{"formula": "Pd8Bi2As", "sg": "P4/mmm", "xc": "r2SCAN", "R at λ = 450 nm [%]": 58, "R at λ = 550 nm [%]": 61, "R at λ = 633 nm [%]": 62, "R at λ = 650 nm [%]": 63}
{"formula": "Ba2Sb2As", "sg": "Immm, no. 71", "xc": "r2SCAN+rVV10", "average volume of barium atoms by Bader partitioning [Å3]": 28.7, "average volume of antimony atoms by Bader partitioning [Å3]": 39.2, "average volume of arsenic atoms by Bader partitioning [Å3]": 32.1}
{"formula": "Mg3Pd", "sg": "Pmmn, no. 59", "xc": "r2SCAN", "(ρλ)_max (worst transport axis) [×10⁻¹⁶ Ω m²]": 13.7}
{"formula": "CaPt2Ga5", "sg": "Immm, no. 71", "xc": "r2SCAN", "remark": "metallic, and in good metals electrons carry most of the heat", "Pugh's ductility index (B/G)": 2.44, "longitudinal sound velocity vL [km s⁻¹]": 4.02, "transverse sound velocity [km s⁻¹]": 2.07, "Debye velocity [km s⁻¹]": 2.32, "TD [K]": 262, "minimum lattice thermal conductivity κ_min [W/m·K]": 0.66}